First-principles data

calcium carbide Ca2C (Pnma) by r2SCAN meta-GGA → magnetic moment per atom 0.00 μ_B/atom
CoSiO3 (R-3), double counting: following, kelvin: 600 by PBEsol+DMFT at 600 K → proportion of states on the magnetic ions at the poorer edge of the DMFT band gap, defined as 0 if the gap is absent or set by a broad band 91 %, DMFT average long-lived local moment per Co atom 2.9 μ_B
Fe1 N2 Si1 (Cc) by r2SCAN meta-GGA → magnetic moment per atom 0.00 μ_B/atom
Br2 O3 Rb4 V1 (Cmcm) by r²SCAN+U → mass per unit volume 3.34 g cm⁻³, decomposition energy (negative if stable) 114 meV/atom
cesium zirconium chloride Cs2ZrCl6 (P-3m1) by r²SCAN+rVV10 → formation energy per atom -2.40 eV per atom [measured: Cs2ZrCl6 (Fm-3m): formation enthalpy -1992 kJ/mol (298 K)]
N2 Pb1 Si1 (I-42d) by r2SCAN meta-GGA → magnetic moment per atom 0.00 μ_B/atom
potassium magnesium aluminum hydride KMgAlH6 (I4/mmm) by r2SCAN meta-GGA → volume 11.7 Å^3/atom
cesium uranium oxide Cs2UO4 (I4/mmm), no spin by r²SCAN+rVV10 → volume 20.2 Å^3/atom